First-principles data

Task: estimate the r2SCAN ΔSCF result for an In atom (with a share of the trapped electrons; neighbours O at 2.18, 2.19, 2.20 and 2.22 Å; nearest metal In at 2.85 Å; 2.13 Å from the defect) at an O vacancy holding one H (charge -1; as H on metal; the missing O was bonded to 2 In and 1 Ga; nearest metals In at 1.9 Å, Ga at 1.9 Å, In at 2.1 Å, Zn at 3.9 Å and Zn at 3.9 Å) in low-density amorphous InGaZnO4 (5.53 g/cm³) (remark: not checked against measurements; a learned potential made the glass; metals trap two of the electrons, and in HSE06 such forms are almost never as stable as charge +1; without the cell's charged background, about 0.2 eV higher per unit of positive charge).
Answer: XPS chemical shift ΔEb of the In 3d level relative to its mean in the defect-free film -0.43 eV

Task: estimate the PBEsol ΔSCF on r2SCAN+rVV10 geometries result for a Cl atom (bonded to Hf; one of 2 alike) of intact adsorbed HfCl4 on Ir(111)-(2×2) with 0.25 ML of O in fcc sites (coverage 0.98 per nm²) (remark: its lab check passed, but had no case like this).
Answer: Cl 2p3/2 binding energy (referenced to the Fermi level, calibrated to one measured line) 198.03 eV

Q: What does ωB97M-V//ωB97X-D3(BJ) give for the gas-phase dissociative ionization e⁻ + Si(OMe)3(StBu) → Si(OMe)3 + StBu⁺ (rearranged) + 2 e⁻ (remark: not checked against measurements)?
A: The thermodynamic threshold (T = 0 K) is 10.46 eV.

Q: What does harmonic transition-state theory on r2SCAN+rVV10//rev-vdW-DF2 give for the reaction Al(hfac)I2* → Al(hfac)I* + I* on Al-terminated θ-CuAl2(001) (hfac: hexafluoroacetylacetonate) (remark: the same calculation in rev-vdW-DF2 missed its lab check on barriers; an adsorbate has partly split; an earlier saddle may be higher)?
A: The log10(k1/s⁻¹), forward step, T = 200 °C is 13.0, the log10(k1/s⁻¹), forward step, T = 300 °C is 12.9 and the log10(k1/s⁻¹), forward step, T = 400 °C is 12.8.